Calculated properties

Crystal & Symmetry & System & Functional & Remark & Result \\
\hline
Ge3Si4C3 & Cm & V_C⁰ center (site 1 of 3), supercell of 30 atoms & DFT-r2SCAN & - & average outward movement of the atoms coordinating the defect site -0.117 Å; largest atomic shift in the host crystal 0.318 Å \\
CaCu2Bi2O4Se2 & I4/mmm & Bi_Cu⁰ center, supercell of 33 atoms & r²SCAN+D3(BJ) & - & average outward movement of the atoms coordinating the defect site 0.193 Å; largest atomic shift in the host crystal 0.340 Å \\
In7GaTe3Se5 & P3m1 & neutral Se vacancy (site 1 of 5), 48-atom cell & r²SCAN+D3(BJ) & - & average outward movement of the atoms coordinating the defect site -0.393 Å; largest atomic shift in the host crystal 0.393 Å \\
NbTi3Si3Ge & Pm & V_Nb⁰ center, supercell of 32 atoms & DFT-PBEsol & doubtful: the cell, or its vacuum, may be too small for this result & average outward movement of the atoms coordinating the defect site -0.103 Å; largest atomic shift in the host crystal 0.599 Å \\
Ga8As5Sb3 & P-4 & neutral Sb-on-As antisite (site 1 of 4), 32-atom cell & DFT-r2SCAN & - & average outward movement of the atoms coordinating the defect site 0.123 Å; largest atomic shift in the host crystal 0.124 Å \\
Ba3SnO & Imma & neutral Ba vacancy (13-fold site), 30-atom cell & DFT-r2SCAN & - & average outward movement of the atoms coordinating the defect site 0.154 Å; largest atomic shift in the host crystal 0.367 Å \\
MgLa2CoC & P4/mmm & V_Co⁰ center, supercell of 30 atoms & DFT-r2SCAN & - & average outward movement of the atoms coordinating the defect site 0.253 Å; largest atomic shift in the host crystal 0.253 Å \\
ordered Si0.5Ge0.125Sn0.375 & P3m1 & Ge_Si⁰ center (site 2 of 4), supercell of 32 atoms & DFT-r2SCAN & - & average outward movement of the atoms coordinating the defect site 0.037 Å; largest atomic shift in the host crystal 0.042 Å \\
Mn2Ni5Ge & Pbam & neutral Ni-on-Ge antisite, 32-atom cell & DFT-PBEsol & - & average outward movement of the atoms coordinating the defect site -0.021 Å; largest atomic shift in the host crystal 0.109 Å \\
TaW3S2Se6 & Pm & Se_W⁰ center (site 2 of 3), supercell of 24 atoms & r²SCAN+rVV10 & - & average outward movement of the atoms coordinating the defect site 0.119 Å; largest atomic shift in the host crystal 0.202 Å \\
B6PAs3Sb2 & P3m1 & V_As⁰ center (site 3 of 3), supercell of 48 atoms & DFT-r2SCAN & - & average outward movement of the atoms coordinating the defect site 0.217 Å; largest atomic shift in the host crystal 0.264 Å \\
ordered ZnS0.5Se0.375Te0.125 & P3m1 & V_Se⁰ center (site 2 of 3), supercell of 48 atoms & DFT-HSE06 & - & average outward movement of the atoms coordinating the defect site -0.373 Å; largest atomic shift in the host crystal 0.469 Å \\
SrAs2S4 & P1 & V_S⁰ center (site 3 of 4), supercell of 35 atoms & DFT-r2SCAN & - & average outward movement of the atoms coordinating the defect site 0.307 Å; largest atomic shift in the host crystal 1.819 Å \\
CuBiSF2 & Cmcm & V_F⁰ center, supercell of 30 atoms & DFT-r2SCAN & - & average outward movement of the atoms coordinating the defect site -0.017 Å; largest atomic shift in the host crystal 0.731 Å \\
ordered Mg0.5Hg0.5Te & P-4m2 & V_Te⁰ center, supercell of 32 atoms & DFT-r2SCAN & - & average outward movement of the atoms coordinating the defect site -0.130 Å; largest atomic shift in the host crystal 0.937 Å \\
LaRhPF & P4/nmm & V_F⁰ center, supercell of 32 atoms & DFT-r2SCAN & - & average outward movement of the atoms coordinating the defect site 0.008 Å; largest atomic shift in the host crystal 0.090 Å \\
SrRhCoSi2 & I-4m2 & V_Co⁰ center, supercell of 25 atoms & DFT-r2SCAN & - & average outward movement of the atoms coordinating the defect site -0.085 Å; largest atomic shift in the host crystal 0.180 Å \\
Nb3Mn5Co3Al & P3m1 & neutral Nb vacancy (next to 3 Al, 6 Co, 6 Mn and 1 Nb), 36-atom cell & DFT-r2SCAN & doubtful & average outward movement of the atoms coordinating the defect site -0.015 Å; largest atomic shift in the host crystal 0.213 Å \\
Cs2SnBr4I2 & I4/mmm & neutral I-on-Br antisite, 36-atom cell & DFT-r2SCAN & - & average outward movement of the atoms coordinating the defect site 0.059 Å; largest atomic shift in the host crystal 0.063 Å \\
Ag2InGaTe4 & I-42m & neutral Ga-on-Ag antisite, 32-atom cell & DFT-r2SCAN & - & average outward movement of the atoms coordinating the defect site -0.046 Å; largest atomic shift in the host crystal 0.079 Å \\
La2Ru2Al & Immm & V_Al⁰ center, supercell of 35 atoms & DFT-r2SCAN & - & average outward movement of the atoms coordinating the defect site 0.221 Å; largest atomic shift in the host crystal 0.324 Å \\
CaPtAl & Pbcm & neutral Pt-on-Ca antisite, 24-atom cell & DFT-r2SCAN & doubtful: the result may have an error that comes from the set-up or the analysis & average outward movement of the atoms coordinating the defect site -0.049 Å \\
SrIn2SnO6 & R3 & In_Sn⁰ center, supercell of 40 atoms & DFT-r2SCAN & - & average outward movement of the atoms coordinating the defect site 0.078 Å; largest atomic shift in the host crystal 0.110 Å \\
Nb3In & P4/mmm & neutral Nb vacancy (14-fold site), 32-atom cell & DFT-r2SCAN & - & average outward movement of the atoms coordinating the defect site -0.044 Å; largest atomic shift in the host crystal 0.126 Å \\
Ga6NP3As2 & P1 & N_P⁰ center (site 2 of 3), supercell of 24 atoms & DFT-r2SCAN & - & average outward movement of the atoms coordinating the defect site -0.276 Å; largest atomic shift in the host crystal 0.638 Å \\
ordered Hf0.5Ti0.5NiCuGa & P-4m2 & Hf_Cu⁰ center, supercell of 32 atoms & DFT-r2SCAN & doubtful: the result may have an error that comes from the set-up or the analysis & average outward movement of the atoms coordinating the defect site 0.040 Å \\
palladium sesquioxide & Cmmm & V_Pd⁰ center (site 2 of 3), supercell of 30 atoms & DFT-r2SCAN & - & average outward movement of the atoms coordinating the defect site 0.008 Å; largest atomic shift in the host crystal 0.079 Å \\
Sc3AgIn2 & P4/mmm & neutral Sc vacancy (12-fold site), 24-atom cell & DFT-r2SCAN & - & average outward movement of the atoms coordinating the defect site -0.067 Å; largest atomic shift in the host crystal 0.101 Å \\
Na2Li2IrO4 & C2/m & neutral O vacancy (3-fold site), 27-atom cell & DFT-r2SCAN & - & average outward movement of the atoms coordinating the defect site -0.073 Å; largest atomic shift in the host crystal 0.136 Å \\
YSc2AlC & P4/mmm & V_Y⁰ center, supercell of 30 atoms & DFT-r2SCAN & - & average outward movement of the atoms coordinating the defect site 0.074 Å; largest atomic shift in the host crystal 0.186 Å \\
Ta3MoS7Se & R3m & V_Ta⁰ center (site 3 of 3), supercell of 36 atoms & rVV10 & - & average outward movement of the atoms coordinating the defect site 0.008 Å; largest atomic shift in the host crystal 0.066 Å \\
YPd6Ga4 & P-6m2 & V_Ga⁰ center (9-fold site), supercell of 33 atoms & DFT-r2SCAN & - & average outward movement of the atoms coordinating the defect site -0.086 Å; largest atomic shift in the host crystal 0.139 Å \\